Q: What does PBEsol+DMFT give for tetragonal ScMnGe (P4/nmm)?
A: The largest lasting moment of a d shell in the paramagnet is 2.307 μB and the largest instantaneous moment of a d shell is 2.838 μB.

Task: estimate the PBEsol+DMFT result for a cubic La2IrPd(110) slab (Fm-3m) (10.1 Å slab).
Answer: largest lasting moment of a d shell in the paramagnet 0.007 μB, largest instantaneous moment of a d shell 0.738 μB and mass enhancement of the quasiparticles 1.002

Task: estimate the PBEsol+DMFT result for the (110) surface of Mg2MnGaN4 (Pmn21) (8.5 Å film).
Answer: largest lasting moment of a d shell in the paramagnet 1.905 μB and largest instantaneous moment of a d shell 2.406 μB

Task: estimate the PBEsol+DMFT result for Mn2Co5 (C2/m).
Answer: largest lasting moment of a d shell in the paramagnet 0.634 μB, largest instantaneous moment of a d shell 2.133 μB and mass enhancement of the quasiparticles 1.879

Task: estimate the PBEsol+DMFT result for Hf2VS4Te2 (C2/m).
Answer: largest lasting moment of a d shell in the paramagnet 1.837 μB, largest instantaneous moment of a d shell 2.326 μB and mass enhancement of the quasiparticles 2.947

Task: estimate the PBEsol+DMFT result for Al substituting for Co (next to 6 Co, 3 Cu and 3 Ni) in Co4NiCu (R3) (1 in 16).
Answer: largest lasting moment of a d shell in the paramagnet 1.016 μB and largest instantaneous moment of a d shell 1.659 μB

Task: estimate the PBEsol+DMFT result for oxygen-site chlorine in cubic perovskite BaNbO3 (1-in-24 replacement).
Answer: largest lasting moment of a d shell in the paramagnet 0.277 μB and largest instantaneous moment of a d shell 1.556 μB

Q: What does PBEsol+DMFT give for KCoCl3 (P63/mmc)?
A: The largest lasting moment of a d shell in the paramagnet is 2.881 μB and the largest instantaneous moment of a d shell is 2.902 μB.